compound, symmetry, theory, remark, formation energy [eV/atom]
Ni3MnLi4O8, "R-3m, no. 166", PBE+U, -, -1.73
Na3Cl2Br, P-6m2, MACE-MPA-0 (machine-learned potential), -, -1.80
NbTiCa2O6, "P4/mmm, no. 123", SevenNet-l3i5 (machine-learned potential), -, -2.87
ordered CuS0.5Se0.5, "P3m1, no. 156", WC, -, -0.06
RuCoNi2, P-6m2, PET-OMat-S (machine-learned potential), -, 0.12
SnPb2Ge3, I-4m2, PBE, -, 0.18
Ga5InAs6, "P3m1, no. 156", PBEsol, -, -0.27
AsCuS2, "P3m1, no. 156", PET-OMAD-S (machine-learned potential), -, -0.17
ordered Sn0.125Si0.875C, "Cm, no. 8", PBEsol, -, -0.10
Ni3AgCu2Sn2, Pmm2, PBE, -, -0.03
MnCrB8, "C2/m, no. 12", PET-OMat-S (machine-learned potential), -, -0.27
Ag4CTe6O, "P-62m, no. 189", PBE, -, 0.22
Ti2MoHfO8, "C222, no. 21", PBEsol, -, -2.89
HfZrN2, P3m1, MACE-MPA-0 (machine-learned potential), -, -1.79
CdSn5O6, Cmm2, rev-vdW-DF2, -, -1.36
Cu2MgSiO4, "P-3m1, no. 164", PBE, -, -1.33
WS3, P4/nmm, PBE+D3(BJ), -, -0.11
Ga2InAs3, "C2221, no. 20", PBEsol, -, -0.26
MnCdTe2, "Cm, no. 8", WC, doubtful: it includes the strain energy of another functional's geometry, -0.14
AlTaCo6, P4/mmm, PBE, doubtful, -0.20
Ge3Si7, Imm2, SevenNet-0 (machine-learned potential), -, -0.01
Ru2TiWO8, "P2/m, no. 10", PBE, doubtful: it includes the strain energy of another functional's geometry, -1.79
GaNi3Ta2, "P63/mmc, no. 194", PBE, -, -0.31
HgLi2SiTe4, "I-42m, no. 121", r²SCAN, -, -0.55
CoFe3B4, "Pm, no. 6", PBE, -, -0.37
CdPbS2, "P-6m2, no. 187", SCAN, doubtful: it includes the strain energy of another functional's geometry, -0.42
SnRuSr2O6, "P4/mmm, no. 123", vdW-DF-cx, doubtful, -2.26
ZnSiSb2, "R3m, no. 160", PET-OMAD-S (machine-learned potential), -, 0.11
Cd2Ge2SSeTe2, "Pmm2, no. 25", PBEsol, doubtful: it includes the strain energy of another functional's geometry, -0.26
ReMoTe4, "P-6m2, no. 187", PET-OMat-S (machine-learned potential), doubtful: it includes the strain energy of another functional's geometry, -0.05
Al3InMg2O8, "Cm, no. 8", PBEsol+D3, doubtful: it includes the strain energy of another functional's geometry, -2.72
Ga3PAs2, "Pmm2, no. 25", r2SCAN+D3(BJ), doubtful: it includes the strain energy of another functional's geometry, -0.46